Relaxed structures from a DFT study of these cases:
- a 2-atom Au cluster on monolayer 1T-SnS2
- a single Au adatom on monolayer 1T-SnS2
- a 3-atom Au cluster on monolayer 1T-SnS2
- a 4-atom Au cluster on monolayer 1T-SnS2
- a 5-atom Au cluster on monolayer 1T-SnS2
- a 6-atom Au cluster on monolayer 1T-SnS2

They can include metastable forms and reference structures, such as a clean host or a free molecule. Learned potentials proposed many of the starting structures, and made any amorphous part.

A slab (AuS32Sn16, net moment 1 μB), relaxed in r2SCAN+rVV10:
49
Lattice="14.6212 0 0 7.3106 12.6623 0 0 0 21.4" pbc="T T F"
S 3.655 2.348 1.838
S 8.938 11.491 1.834
S 12.999 11.488 1.838
S 7.316 2.114 2.02
S 10.968 2.122 1.998
S 14.62 2.115 2.023
S 5.482 5.272 2.028
S 9.149 5.272 1.998
S 12.784 5.271 1.998
S 16.454 5.269 2.029
S 7.314 8.448 2.027
S 10.969 8.438 2.023
S 14.618 8.449 2.029
S 18.277 8.442 2.018
S 16.445 11.607 2.029
S 20.111 11.607 2.027
Sn 3.658 0.001 2.531
Sn 7.346 0.023 3.518
Sn 10.966 0.008 3.48
Sn 14.585 0.022 3.516
Sn 5.521 3.185 3.518
Sn 9.151 3.173 3.474
Sn 12.78 3.174 3.476
Sn 16.411 3.185 3.521
Sn 7.318 6.327 3.481
Sn 10.966 6.316 3.476
Sn 14.615 6.327 3.48
Sn 18.276 6.337 3.494
Sn 9.139 9.455 3.517
Sn 12.792 9.454 3.52
Sn 16.453 9.493 3.494
Sn 20.098 9.493 3.493
S 3.652 4.198 4.949
S 10.963 4.219 4.946
S 7.325 10.56 4.947
S 14.6 10.561 4.948
S 9.178 1.07 4.955
S 12.752 1.068 4.954
S 7.343 4.247 4.955
S 14.588 4.248 4.957
S 9.129 7.344 4.954
S 12.8 7.344 4.957
S 5.477 7.389 4.957
S 16.453 7.389 4.958
S 18.276 10.546 4.956
Au 3.658 0.002 5.132
S 1.58 1.192 5.075
S 5.734 1.2 5.079
S 10.961 10.269 5.075

A slab (AuS32Sn16, net moment 0.5 μB), relaxed in r2SCAN+rVV10:
49
Lattice="14.6212 0 0 7.3106 12.6623 0 0 0 21.4" pbc="T T F"
S 3.655 2.11 2.003
S 7.32 2.128 1.987
S 10.965 2.11 2.002
S 14.611 2.128 1.987
S 5.502 5.275 1.987
S 9.134 5.274 2.011
S 12.797 5.274 2.011
S 16.428 5.275 1.987
S 7.31 8.441 2.002
S 10.966 8.445 2.011
S 14.62 8.441 2.002
S 18.277 8.46 1.993
S 9.149 11.59 1.987
S 12.782 11.59 1.987
S 16.465 11.598 1.993
S 20.088 11.598 1.993
Sn 5.511 3.182 3.42
Sn 16.421 3.182 3.421
Sn 18.276 6.374 3.446
Sn 10.966 12.63 3.421
Sn 14.658 12.641 3.445
Sn 21.895 12.641 3.444
Sn 10.966 0.007 3.477
Sn 9.145 3.167 3.475
Sn 12.787 3.167 3.475
Sn 7.315 6.336 3.475
Sn 10.966 6.331 3.479
Sn 14.617 6.336 3.475
Sn 5.488 9.494 3.477
Sn 9.136 9.49 3.475
Sn 12.795 9.49 3.475
Sn 16.443 9.494 3.476
S 1.838 1.061 4.947
S 5.473 1.061 4.947
S 9.156 1.062 4.941
S 12.776 1.062 4.941
S 3.656 4.21 4.947
S 7.304 4.217 4.936
S 10.966 4.215 4.946
S 14.627 4.217 4.936
S 5.498 7.399 4.941
S 9.133 7.389 4.946
S 12.799 7.39 4.947
S 16.434 7.399 4.941
S 7.308 10.534 4.941
S 14.625 10.533 4.941
S 10.966 10.559 4.936
S 18.276 10.552 4.933
Au 3.654 2.11 6.317

A slab (AuS32Sn16, net moment 0.5 μB), relaxed in r2SCAN+rVV10:
49
Lattice="14.6212 0 0 7.3106 12.6623 0 0 0 21.4" pbc="T T F"
S 3.656 2.349 1.839
S 8.932 11.488 1.839
S 13.001 11.488 1.839
S 7.315 2.113 2.022
S 10.966 2.122 1.997
S 14.618 2.113 2.022
S 5.479 5.272 2.027
S 9.149 5.27 1.997
S 12.784 5.27 1.998
S 16.453 5.272 2.027
S 7.313 8.448 2.026
S 10.967 8.437 2.022
S 14.62 8.447 2.027
S 18.277 8.442 2.018
S 16.443 11.606 2.027
S 20.111 11.607 2.026
Sn 3.655 0 2.522
Sn 7.35 0.023 3.519
Sn 10.966 0.008 3.481
Sn 14.582 0.023 3.518
Sn 5.522 3.188 3.519
Sn 9.153 3.174 3.476
Sn 12.779 3.174 3.476
Sn 16.409 3.188 3.519
Sn 7.318 6.327 3.481
Sn 10.966 6.314 3.476
Sn 14.614 6.327 3.482
Sn 18.276 6.338 3.494
Sn 9.138 9.452 3.518
Sn 12.793 9.451 3.518
Sn 16.454 9.493 3.494
Sn 20.099 9.494 3.493
S 3.654 4.199 4.947
S 10.966 4.221 4.95
S 7.329 10.562 4.947
S 14.602 10.562 4.947
S 9.179 1.071 4.957
S 12.752 1.071 4.957
S 7.345 4.248 4.957
S 14.586 4.248 4.958
S 9.131 7.343 4.957
S 12.799 7.343 4.957
S 5.477 7.39 4.958
S 16.455 7.39 4.958
S 18.276 10.545 4.958
Au 3.656 0 5.123
S 1.582 1.196 5.073
S 5.728 1.197 5.073
S 10.965 10.269 5.073

A slab (AuS32Sn16, net moment 0.4 μB), relaxed in PBEsol:
49
Lattice="14.5828 0 0 7.2914 12.629 0 0 0 21.3437" pbc="T T F"
S 3.646 2.105 1.987
S 7.301 2.121 1.97
S 10.936 2.104 1.985
S 14.573 2.123 1.97
S 5.487 5.262 1.97
S 9.108 5.258 1.992
S 12.767 5.259 1.991
S 16.386 5.262 1.97
S 7.29 8.419 1.985
S 10.938 8.427 1.991
S 14.582 8.419 1.985
S 18.23 8.442 1.975
S 9.125 11.559 1.97
S 12.75 11.559 1.97
S 16.426 11.566 1.975
S 20.031 11.565 1.975
Sn 5.499 3.175 3.41
Sn 16.375 3.175 3.41
Sn 18.228 6.361 3.436
Sn 10.937 12.594 3.41
Sn 14.623 12.605 3.436
Sn 21.834 12.606 3.435
Sn 10.937 0.007 3.469
Sn 9.121 3.159 3.466
Sn 12.753 3.159 3.465
Sn 7.296 6.319 3.466
Sn 10.937 6.315 3.466
Sn 14.578 6.319 3.466
Sn 5.474 9.469 3.469
Sn 9.112 9.465 3.465
Sn 12.762 9.465 3.466
Sn 16.4 9.468 3.467
S 1.834 1.058 4.948
S 5.458 1.059 4.948
S 9.132 1.059 4.941
S 12.742 1.059 4.941
S 3.646 4.197 4.949
S 7.287 4.207 4.936
S 10.937 4.204 4.943
S 14.586 4.207 4.936
S 5.483 7.379 4.942
S 9.109 7.37 4.943
S 12.765 7.37 4.943
S 16.391 7.381 4.941
S 7.289 10.506 4.941
S 10.936 10.529 4.935
S 14.588 10.504 4.941
S 18.227 10.524 4.933
Au 3.646 2.104 6.251

A slab (AuS32Sn16, net moment 0.4 μB), relaxed in rev-vdW-DF2:
49
Lattice="14.7316 0 0 7.3658 12.7579 0 0 0 21.5616" pbc="T T F"
S 3.683 2.126 2.006
S 7.376 2.145 1.993
S 11.048 2.125 2.01
S 14.721 2.145 1.993
S 5.545 5.316 1.993
S 9.203 5.313 2.018
S 12.895 5.313 2.018
S 16.551 5.315 1.993
S 7.364 8.506 2.01
S 11.049 8.511 2.018
S 14.732 8.505 2.01
S 18.415 8.526 2.001
S 9.218 11.676 1.993
S 12.879 11.676 1.993
S 16.591 11.685 2.001
S 20.238 11.684 2.002
Sn 5.553 3.206 3.442
Sn 16.544 3.206 3.442
Sn 11.049 12.725 3.442
Sn 11.049 0.007 3.506
Sn 9.214 3.191 3.502
Sn 12.883 3.191 3.501
Sn 7.37 6.384 3.501
Sn 11.049 6.379 3.505
Sn 14.727 6.384 3.502
Sn 18.414 6.424 3.471
Sn 5.53 9.565 3.506
Sn 9.205 9.562 3.501
Sn 12.892 9.562 3.502
Sn 16.567 9.565 3.504
Sn 14.77 12.735 3.471
Sn 22.059 12.736 3.47
S 1.857 1.072 4.993
S 5.509 1.073 4.994
S 9.227 1.071 4.988
S 12.871 1.071 4.988
S 3.683 4.234 4.994
S 7.358 4.248 4.98
S 11.049 4.246 4.992
S 14.739 4.248 4.98
S 9.201 7.446 4.992
S 12.896 7.446 4.992
S 5.541 7.455 4.988
S 16.556 7.456 4.988
S 7.363 10.611 4.988
S 11.048 10.64 4.98
S 14.735 10.61 4.988
S 18.414 10.631 4.98
Au 3.682 2.126 6.371

A slab (Au2S32Sn16), relaxed in r2SCAN+rVV10:
50
Lattice="14.6212 0 0 7.3106 12.6623 0 0 0 21.4" pbc="T T F"
S 3.664 2.117 1.999
S 7.306 2.118 1.999
S 10.969 2.112 2.005
S 14.622 2.112 2.005
S 5.485 5.312 1.988
S 9.14 5.278 2.01
S 12.795 5.275 2.012
S 16.451 5.278 2.01
S 7.314 8.446 2.007
S 10.969 8.434 2.008
S 14.621 8.434 2.008
S 18.276 8.446 2.007
S 9.119 11.598 1.981
S 12.795 11.585 1.981
S 16.47 11.599 1.982
S 20.106 11.61 2.004
Sn 5.483 3.227 3.432
Sn 10.937 12.635 3.421
Sn 14.649 12.636 3.421
Sn 10.969 0.002 3.472
Sn 14.617 0.002 3.472
Sn 1.827 3.164 3.471
Sn 9.139 3.163 3.472
Sn 12.794 3.166 3.475
Sn 7.318 6.342 3.477
Sn 10.968 6.33 3.479
Sn 14.62 6.33 3.479
Sn 18.269 6.343 3.477
Sn 9.141 9.493 3.475
Sn 12.794 9.493 3.476
Sn 16.445 9.493 3.475
Sn 20.104 9.502 3.474
S 1.835 1.047 4.925
S 5.481 1.03 4.871
S 9.126 1.047 4.925
S 12.792 1.055 4.939
S 3.659 4.222 4.932
S 7.304 4.222 4.932
S 10.961 4.216 4.941
S 14.623 4.216 4.941
S 5.481 7.388 4.937
S 9.137 7.385 4.945
S 12.792 7.386 4.945
S 16.447 7.385 4.946
S 7.31 10.554 4.935
S 10.959 10.557 4.933
S 14.624 10.557 4.933
S 18.274 10.554 4.935
Au 5.496 0.191 6.977
Au 12.824 11.702 9.169

A slab (Au2S32Sn16), relaxed in r2SCAN+rVV10:
50
Lattice="14.6212 0 0 7.3106 12.6623 0 0 0 21.4" pbc="T T F"
S 3.654 2.119 1.996
S 7.315 2.113 2.005
S 10.966 2.112 2.005
S 14.626 2.117 1.997
S 5.485 5.278 2.01
S 9.14 5.276 2.01
S 12.796 5.278 2.01
S 16.451 5.309 1.987
S 7.313 8.436 2.008
S 10.967 8.437 2.008
S 14.622 8.445 2.009
S 18.278 8.446 2.009
S 9.14 11.588 1.982
S 12.816 11.595 1.984
S 16.451 11.609 2.005
S 20.083 11.596 1.982
Sn 16.449 3.223 3.432
Sn 10.997 12.637 3.421
Sn 21.9 12.636 3.42
Sn 7.315 0.003 3.473
Sn 10.961 0.002 3.474
Sn 5.483 3.163 3.47
Sn 9.139 3.167 3.475
Sn 12.793 3.163 3.471
Sn 3.662 6.341 3.476
Sn 7.312 6.329 3.478
Sn 10.965 6.33 3.477
Sn 14.615 6.341 3.478
Sn 5.485 9.492 3.476
Sn 9.139 9.494 3.475
Sn 12.79 9.491 3.478
Sn 16.448 9.5 3.477
S 1.826 1.038 4.864
S 5.473 1.046 4.926
S 12.8 1.046 4.926
S 9.135 1.056 4.941
S 3.649 4.222 4.931
S 7.305 4.217 4.94
S 10.968 4.218 4.941
S 14.624 4.222 4.933
S 5.482 7.385 4.945
S 9.137 7.386 4.943
S 12.791 7.385 4.946
S 16.448 7.386 4.938
S 7.305 10.558 4.932
S 10.967 10.559 4.933
S 14.617 10.555 4.937
S 18.277 10.553 4.936
Au 1.854 0.426 7.039
Au 9.201 12.245 9.366

A slab (Au2S32Sn16), relaxed in r2SCAN+rVV10:
50
Lattice="14.6212 0 0 7.3106 12.6623 0 0 0 21.4" pbc="T T F"
S 3.661 2.115 2.008
S 7.313 2.112 2.011
S 10.966 2.113 2.007
S 14.623 2.138 1.984
S 5.484 5.276 2.009
S 9.141 5.275 2.007
S 12.795 5.276 2.007
S 16.45 5.276 2.008
S 7.309 8.439 1.994
S 10.99 8.429 1.984
S 14.622 8.442 2.008
S 18.252 8.427 1.986
S 9.151 11.615 1.985
S 12.8 11.609 2.008
S 16.449 11.608 2.009
S 20.102 11.607 1.995
Sn 14.625 0.043 3.423
Sn 9.176 9.478 3.421
Sn 20.06 9.47 3.43
Sn 3.656 0 3.472
Sn 7.311 0.002 3.478
Sn 10.966 0.001 3.471
Sn 1.833 3.168 3.477
Sn 5.485 3.165 3.478
Sn 9.137 3.165 3.477
Sn 12.789 3.169 3.475
Sn 3.652 6.323 3.477
Sn 7.312 6.331 3.471
Sn 10.966 6.325 3.475
Sn 14.62 6.33 3.475
Sn 12.798 9.5 3.476
Sn 16.439 9.498 3.477
S 1.818 1.052 4.93
S 5.479 1.052 4.942
S 9.14 1.053 4.941
S 12.8 1.051 4.928
S 3.655 4.219 4.945
S 7.309 4.223 4.941
S 10.964 4.22 4.943
S 14.619 4.218 4.937
S 5.478 7.39 4.931
S 9.138 7.395 4.928
S 12.79 7.386 4.937
S 16.447 7.385 4.938
S 10.958 10.545 4.93
S 18.277 10.546 4.931
S 7.316 10.555 4.861
S 14.619 10.552 4.945
Au 7.617 10.7 7.09
Au 8.039 10.904 9.52

A slab (Au2S32Sn16), relaxed in r2SCAN+rVV10:
50
Lattice="14.6212 0 0 7.3106 12.6623 0 0 0 21.4" pbc="T T F"
S 7.311 2.107 1.947
S 14.621 2.128 1.94
S 3.621 2.17 1.89
S 10.999 2.171 1.89
S 12.798 5.322 2.029
S 16.444 5.322 2.029
S 12.822 11.531 1.976
S 16.42 11.531 1.975
S 9.12 11.569 1.952
S 20.122 11.57 1.952
S 5.506 5.3 2.051
S 9.116 5.3 2.052
S 7.31 8.416 2.061
S 10.967 8.428 2.058
S 18.276 8.428 2.057
S 14.62 8.46 2.113
Sn 3.633 0.004 3.336
Sn 10.988 0.005 3.334
Sn 7.311 0.002 3.398
Sn 14.621 0.017 3.416
Sn 9.175 3.15 3.392
Sn 5.446 3.151 3.39
Sn 12.801 3.173 3.421
Sn 16.442 3.172 3.42
Sn 3.652 6.327 3.529
Sn 10.969 6.327 3.53
Sn 14.621 6.336 3.537
Sn 5.484 9.495 3.505
Sn 9.137 9.495 3.505
Sn 12.764 9.497 3.55
Sn 16.479 9.496 3.547
Sn 7.311 6.348 3.572
S 5.39 1.046 4.831
S 9.232 1.044 4.831
S 1.822 1.059 4.86
S 12.799 1.059 4.859
S 3.651 4.19 4.923
S 10.97 4.191 4.924
S 14.622 4.194 4.928
S 7.311 10.585 4.93
S 10.939 10.591 4.936
S 18.302 10.592 4.934
S 7.311 4.076 4.981
S 5.47 7.394 5.006
S 9.151 7.394 5.007
S 12.788 7.386 5.012
S 16.455 7.386 5.011
S 14.622 10.638 5.041
Au 7.308 2.254 6.644
Au 14.617 12.356 6.844

A slab (Au2S32Sn16), relaxed in r2SCAN+rVV10:
50
Lattice="14.6212 0 0 7.3106 12.6623 0 0 0 21.4" pbc="T T F"
S 3.66 2.119 1.996
S 7.308 2.119 1.995
S 10.966 2.113 2.004
S 14.621 2.113 2.005
S 5.483 5.306 1.987
S 9.139 5.276 2.009
S 12.794 5.274 2.011
S 16.449 5.276 2.01
S 7.314 8.446 2.007
S 10.97 8.434 2.007
S 14.619 8.434 2.008
S 18.274 8.446 2.007
S 9.12 11.598 1.981
S 12.794 11.581 1.979
S 16.468 11.598 1.98
S 20.104 11.609 2.004
Sn 5.483 3.224 3.432
Sn 10.939 12.638 3.419
Sn 14.648 12.638 3.418
Sn 10.969 0.002 3.471
Sn 14.618 0.002 3.471
Sn 1.827 3.163 3.474
Sn 9.138 3.164 3.474
Sn 12.793 3.166 3.476
Sn 7.318 6.342 3.475
Sn 10.967 6.33 3.479
Sn 14.62 6.329 3.479
Sn 18.269 6.342 3.475
Sn 9.142 9.493 3.475
Sn 12.794 9.493 3.479
Sn 16.445 9.493 3.475
Sn 20.104 9.501 3.475
S 1.836 1.046 4.926
S 5.483 1.03 4.876
S 9.129 1.047 4.926
S 12.793 1.054 4.94
S 3.661 4.224 4.932
S 7.304 4.224 4.933
S 10.963 4.218 4.943
S 14.623 4.217 4.942
S 5.482 7.388 4.938
S 9.137 7.385 4.946
S 12.793 7.385 4.946
S 16.449 7.385 4.945
S 7.311 10.555 4.936
S 10.96 10.561 4.934
S 14.627 10.561 4.933
S 18.275 10.555 4.936
Au 5.493 0.159 6.967
Au 12.823 11.633 9.14

A slab (Au2S32Sn16), relaxed in r2SCAN+rVV10:
50
Lattice="14.6212 0 0 7.3106 12.6623 0 0 0 21.4" pbc="T T F"
S 3.657 2.117 1.992
S 7.31 2.11 2.005
S 10.966 2.112 2.005
S 14.623 2.117 1.994
S 5.483 5.28 2.008
S 9.14 5.275 2.011
S 12.793 5.279 2.009
S 16.45 5.306 1.988
S 7.309 8.435 2.007
S 10.967 8.434 2.009
S 14.618 8.445 2.009
S 18.282 8.443 2.007
S 9.138 11.586 1.98
S 12.815 11.598 1.981
S 16.447 11.61 2.006
S 20.086 11.596 1.981
Sn 16.45 3.22 3.43
Sn 10.996 12.638 3.418
Sn 21.902 12.638 3.42
Sn 7.314 0.002 3.476
Sn 10.962 0.002 3.472
Sn 5.483 3.166 3.472
Sn 9.137 3.165 3.474
Sn 12.793 3.165 3.472
Sn 3.662 6.34 3.478
Sn 7.312 6.33 3.479
Sn 10.964 6.329 3.481
Sn 14.614 6.34 3.477
Sn 5.485 9.493 3.478
Sn 9.138 9.493 3.473
Sn 12.79 9.494 3.477
Sn 16.45 9.498 3.474
S 1.828 1.038 4.869
S 5.472 1.05 4.925
S 12.8 1.048 4.926
S 9.14 1.055 4.941
S 3.649 4.222 4.934
S 7.308 4.218 4.942
S 10.966 4.215 4.942
S 14.628 4.222 4.931
S 5.483 7.387 4.946
S 9.137 7.387 4.945
S 12.793 7.388 4.945
S 16.447 7.388 4.94
S 7.308 10.56 4.932
S 10.966 10.56 4.931
S 14.623 10.552 4.937
S 18.275 10.555 4.938
Au 1.852 0.399 7.033
Au 9.202 12.18 9.345

A slab (Au2S32Sn16), relaxed in PBEsol:
50
Lattice="14.5828 0 0 7.2914 12.629 0 0 0 21.3437" pbc="T T F"
S 7.291 2.097 1.924
S 14.583 2.122 1.929
S 3.609 2.17 1.875
S 10.974 2.17 1.875
S 9.097 11.544 1.941
S 20.069 11.544 1.941
S 5.495 5.29 2.029
S 9.088 5.29 2.029
S 12.765 5.307 2.011
S 16.4 5.307 2.011
S 7.291 8.401 2.035
S 10.933 8.404 2.032
S 18.233 8.405 2.032
S 12.788 11.494 1.96
S 16.377 11.494 1.96
S 14.583 8.442 2.101
Sn 3.623 0.005 3.339
Sn 10.959 0.005 3.34
Sn 14.583 0.02 3.415
Sn 5.429 3.143 3.372
Sn 9.153 3.143 3.372
Sn 12.767 3.165 3.417
Sn 16.398 3.165 3.416
Sn 14.583 12.624 3.378
Sn 3.643 6.308 3.515
Sn 10.94 6.308 3.515
Sn 14.583 6.318 3.528
Sn 5.471 9.473 3.493
Sn 9.111 9.473 3.493
Sn 12.717 9.464 3.533
Sn 16.448 9.464 3.534
Sn 7.291 6.345 3.554
S 5.387 1.048 4.847
S 9.195 1.049 4.847
S 1.815 1.061 4.869
S 12.768 1.061 4.87
S 3.645 4.18 4.921
S 10.938 4.18 4.921
S 14.583 4.183 4.93
S 7.291 10.556 4.932
S 10.907 10.556 4.938
S 18.259 10.556 4.938
S 7.291 4.059 4.97
S 5.455 7.378 5
S 9.128 7.378 5
S 12.748 7.365 5.007
S 16.417 7.364 5.008
S 14.582 10.587 5.031
Au 7.291 2.212 6.527
Au 14.582 12.276 6.738

A slab (Au2S32Sn16), relaxed in rev-vdW-DF2:
50
Lattice="14.7316 0 0 7.3658 12.7579 0 0 0 21.5616" pbc="T T F"
S 7.366 2.123 1.944
S 3.647 2.192 1.899
S 11.085 2.192 1.9
S 14.732 2.144 1.955
S 12.895 5.36 2.039
S 16.568 5.36 2.039
S 12.916 11.613 1.976
S 16.547 11.613 1.976
S 9.188 11.661 1.967
S 20.275 11.661 1.967
S 5.547 5.343 2.055
S 9.184 5.343 2.055
S 7.366 8.486 2.066
S 11.044 8.489 2.06
S 14.732 8.522 2.12
S 18.419 8.49 2.061
Sn 3.661 0.005 3.369
Sn 11.07 0.005 3.369
Sn 5.487 3.175 3.408
Sn 9.245 3.175 3.408
Sn 14.732 12.755 3.402
Sn 14.731 0.021 3.454
Sn 12.897 3.197 3.454
Sn 16.566 3.197 3.454
Sn 5.526 9.569 3.534
Sn 9.205 9.57 3.534
Sn 3.68 6.373 3.556
Sn 7.366 6.406 3.591
Sn 11.052 6.373 3.556
Sn 14.732 6.383 3.565
Sn 12.851 9.563 3.565
Sn 16.612 9.563 3.565
S 1.836 1.07 4.915
S 5.441 1.056 4.881
S 9.291 1.056 4.881
S 12.896 1.071 4.915
S 7.366 4.098 5.019
S 3.683 4.222 4.97
S 11.048 4.222 4.97
S 14.732 4.227 4.978
S 7.366 10.664 4.982
S 11.022 10.665 4.982
S 18.441 10.665 4.982
S 12.881 7.443 5.055
S 16.582 7.443 5.056
S 5.511 7.451 5.051
S 9.221 7.452 5.051
S 14.731 10.71 5.073
Au 7.366 2.244 6.654
Au 14.732 12.409 6.867

A slab (Au2S32Sn16), relaxed in PBEsol:
50
Lattice="14.5828 0 0 7.2914 12.629 0 0 0 21.3437" pbc="T T F"
S 3.662 2.115 1.993
S 7.275 2.116 1.992
S 10.939 2.106 1.983
S 14.582 2.106 1.983
S 5.469 5.292 1.98
S 9.114 5.266 1.992
S 12.761 5.262 1.991
S 16.406 5.266 1.991
S 7.295 8.423 1.99
S 10.94 8.412 1.992
S 14.579 8.411 1.99
S 18.225 8.423 1.99
S 9.089 11.563 1.958
S 12.759 11.55 1.96
S 16.431 11.563 1.958
S 20.052 11.577 1.98
Sn 5.468 3.22 3.446
Sn 10.905 12.599 3.404
Sn 14.614 12.6 3.403
Sn 10.942 0.002 3.457
Sn 14.577 0.002 3.458
Sn 9.117 3.157 3.46
Sn 12.761 3.158 3.463
Sn 16.403 3.157 3.46
Sn 7.301 6.327 3.47
Sn 10.94 6.313 3.47
Sn 14.58 6.314 3.469
Sn 18.218 6.327 3.47
Sn 9.119 9.468 3.468
Sn 12.76 9.468 3.469
Sn 16.401 9.468 3.467
Sn 20.051 9.477 3.462
S 1.83 1.046 4.917
S 5.468 1.007 4.879
S 9.107 1.045 4.916
S 12.759 1.054 4.935
S 3.638 4.217 4.938
S 7.299 4.217 4.937
S 10.936 4.206 4.939
S 14.584 4.207 4.94
S 5.468 7.371 4.935
S 9.118 7.366 4.947
S 12.76 7.367 4.946
S 16.402 7.366 4.947
S 7.29 10.529 4.933
S 10.933 10.533 4.935
S 14.587 10.534 4.935
S 18.228 10.528 4.932
Au 5.479 0.077 6.929
Au 12.782 11.584 9.135

A slab (Au2S32Sn16), relaxed in rev-vdW-DF2:
50
Lattice="14.7316 0 0 7.3658 12.7579 0 0 0 21.5616" pbc="T T F"
S 3.691 2.133 2.008
S 7.358 2.134 2.008
S 11.052 2.127 2.011
S 14.73 2.126 2.011
S 9.208 5.32 2.019
S 12.891 5.315 2.02
S 16.573 5.32 2.018
S 5.525 5.357 1.997
S 7.366 8.507 2.015
S 11.051 8.495 2.016
S 14.729 8.495 2.014
S 18.414 8.507 2.014
S 9.18 11.683 1.983
S 12.89 11.669 1.983
S 16.6 11.683 1.983
S 20.257 11.696 2.009
Sn 11.016 12.728 3.437
Sn 14.763 12.729 3.436
Sn 11.054 0.002 3.497
Sn 14.726 0.002 3.498
Sn 9.21 3.188 3.497
Sn 12.891 3.19 3.502
Sn 16.571 3.189 3.497
Sn 5.524 3.256 3.459
Sn 7.375 6.391 3.507
Sn 11.052 6.378 3.509
Sn 14.729 6.378 3.509
Sn 18.405 6.391 3.507
Sn 9.21 9.564 3.5
Sn 12.89 9.565 3.502
Sn 16.57 9.563 3.499
Sn 20.256 9.574 3.501
S 5.524 1.03 4.912
S 1.851 1.057 4.966
S 9.197 1.056 4.966
S 12.89 1.064 4.985
S 11.046 4.248 4.989
S 14.735 4.249 4.989
S 3.682 4.255 4.981
S 7.366 4.255 4.98
S 5.524 7.446 4.984
S 9.21 7.443 4.994
S 12.89 7.445 4.995
S 16.571 7.443 4.995
S 7.366 10.635 4.981
S 11.042 10.637 4.977
S 14.739 10.638 4.977
S 18.412 10.635 4.981
Au 5.535 0.133 7.011
Au 12.914 11.655 9.189

A slab (Au3S32Sn16, net moment 0.7 μB), relaxed in r2SCAN+rVV10:
51
Lattice="14.6212 0 0 7.3106 12.6623 0 0 0 21.4" pbc="T T F"
S 3.701 2.072 1.988
S 7.301 2.1 2.002
S 10.957 2.087 1.982
S 14.584 2.084 2.023
S 5.482 5.279 2.011
S 9.125 5.297 1.989
S 12.794 5.3 1.972
S 16.433 5.299 2.012
S 7.315 8.444 2.011
S 10.958 8.438 1.994
S 18.269 8.446 2.017
S 14.626 8.468 1.982
S 9.178 11.591 1.988
S 12.797 11.613 2.006
S 16.426 11.595 1.986
S 20.108 11.642 2.037
Sn 1.904 3.125 3.431
Sn 12.76 3.192 3.394
Sn 10.954 6.343 3.45
Sn 14.616 6.395 3.426
Sn 7.391 12.614 3.447
Sn 18.211 12.635 3.441
Sn 5.498 3.171 3.478
Sn 9.124 3.171 3.45
Sn 7.306 6.336 3.468
Sn 18.274 6.333 3.481
Sn 5.482 9.497 3.491
Sn 9.147 9.477 3.472
Sn 12.789 9.502 3.481
Sn 16.447 9.496 3.482
Sn 10.991 12.644 3.484
Sn 14.611 12.66 3.482
S 1.844 1.013 4.946
S 9.137 1.045 4.937
S 12.747 1.04 4.908
S 5.48 1.056 4.948
S 3.688 4.225 4.946
S 7.309 4.231 4.939
S 10.976 4.226 4.915
S 14.596 4.295 4.91
S 5.485 7.375 4.949
S 9.137 7.378 4.941
S 12.796 7.368 4.937
S 16.431 7.389 4.938
S 7.338 10.555 4.949
S 10.954 10.552 4.95
S 14.633 10.557 4.948
S 18.254 10.569 4.946
Au 13.521 4.348 6.939
Au 12.363 1.876 6.994
Au 12.163 3.514 8.976

A slab (Au3S32Sn16), relaxed in r2SCAN+rVV10:
51
Lattice="14.6212 0 0 7.3106 12.6623 0 0 0 21.4" pbc="T T F"
S 3.651 2.123 2.011
S 7.303 2.148 1.978
S 10.957 2.098 2.027
S 14.612 2.124 2.023
S 5.488 5.266 2.006
S 9.125 5.304 1.967
S 12.804 5.259 2.01
S 16.436 5.268 2.02
S 7.313 8.447 2
S 10.932 8.439 1.966
S 18.31 8.435 1.994
S 14.64 8.464 2.026
S 9.142 11.598 2.005
S 12.769 11.59 1.976
S 16.455 11.584 2.039
S 20.123 11.576 1.996
Sn 7.271 0.03 3.39
Sn 9.13 3.247 3.415
Sn 16.525 9.444 3.444
Sn 12.723 9.464 3.41
Sn 18.35 12.62 3.449
Sn 0.016 0.004 3.487
Sn 3.644 0.005 3.465
Sn 5.472 3.177 3.469
Sn 12.792 3.166 3.487
Sn 16.443 3.167 3.486
Sn 3.661 6.312 3.486
Sn 7.304 6.344 3.472
Sn 10.967 6.33 3.465
Sn 14.619 6.324 3.484
Sn 5.508 9.48 3.485
Sn 9.126 9.498 3.469
S 5.488 1.063 4.929
S 9.157 1.13 4.892
S 7.31 4.221 4.929
S 10.954 4.217 4.932
S 9.133 7.401 4.93
S 12.79 7.408 4.928
S 16.449 7.402 4.95
S 7.316 10.536 4.95
S 10.965 10.539 4.925
S 14.579 10.513 4.877
S 18.271 10.537 4.948
S 1.845 1.061 4.954
S 12.79 1.058 4.955
S 3.661 4.2 4.955
S 14.611 4.216 4.956
S 5.496 7.395 4.952
Au 8.349 0.926 7.009
Au 14.359 11.209 7.027
Au 7.144 0.047 9.124

A slab (Au3S32Sn16), relaxed in r2SCAN+rVV10:
51
Lattice="14.6212 0 0 7.3106 12.6623 0 0 0 21.4" pbc="T T F"
S 3.653 2.112 2.009
S 7.311 2.095 1.998
S 10.967 2.111 2.008
S 14.621 2.112 2.023
S 9.109 5.25 1.957
S 5.512 5.25 1.957
S 12.766 5.276 1.993
S 16.476 5.277 1.995
S 7.311 8.446 1.998
S 10.973 8.431 2.007
S 14.621 8.44 2.019
S 18.27 8.431 2.008
S 9.132 11.615 2.017
S 12.799 11.643 1.986
S 16.444 11.641 1.988
S 20.112 11.615 2.017
Sn 3.744 6.286 3.407
Sn 10.877 6.285 3.406
Sn 14.62 6.284 3.408
Sn 12.784 9.568 3.427
Sn 16.458 9.566 3.432
Sn 0 0.002 3.492
Sn 3.644 0.011 3.489
Sn 7.311 0.014 3.483
Sn 10.977 0.01 3.489
Sn 5.491 3.147 3.473
Sn 9.13 3.146 3.473
Sn 1.833 3.157 3.489
Sn 12.787 3.156 3.488
Sn 7.311 6.331 3.46
Sn 5.489 9.502 3.476
Sn 9.132 9.502 3.477
S 3.67 4.236 4.935
S 7.31 4.219 4.934
S 10.951 4.236 4.934
S 5.48 7.372 4.932
S 9.142 7.371 4.931
S 12.724 7.381 4.879
S 16.516 7.386 4.88
S 10.974 10.547 4.949
S 14.62 10.547 4.938
S 18.27 10.549 4.949
S 5.491 1.048 4.956
S 9.13 1.048 4.956
S 1.819 1.06 4.968
S 12.802 1.06 4.967
S 14.62 4.244 4.952
S 7.311 10.554 4.957
Au 13.26 7.39 7.078
Au 15.964 7.419 7.076
Au 14.613 7.459 9.277
